Computed values

ωB97M-V//ωB97X-D3(BJ) gives the gas-phase dissociative ionization e⁻ + Ru(cod)(CO)2 → Ru(CO)2 + cod⁺ + 2 e⁻ (cod: 1,5-cyclooctadiene) (remark: not checked against measurements) a thermodynamic threshold energy at 0 K of 11.19 eV.
CCSD(T)//ωB97X-D3(BJ) gives the gas-phase ion-pair formation e⁻ + SH(OEt) → S(OEt)⁺ + H⁻ + e⁻ (remark: not checked against measurements) a thermodynamic threshold energy at 0 K of 11.24 eV.
PBE0-D3(BJ)//ωB97X-D3(BJ) gives dissociative ionization of gaseous SiH₃(CF₃) by electron impact to give rearranged SiH₂(CF₃)⁺, neutral H and 2 outgoing electrons (remark: not checked against measurements) a thermodynamic threshold energy at 0 K of 10.64 eV.
r2SCAN-D4//ωB97X-D3(BJ) predicts that the gas-phase electron-impact dissociative ionization AlH₂(PH₃) + e⁻ → H⁺ + AlH(PH₃) + 2e⁻ (remark: not checked against measurements) has a thermodynamic threshold energy at 0 K of 16.25 eV.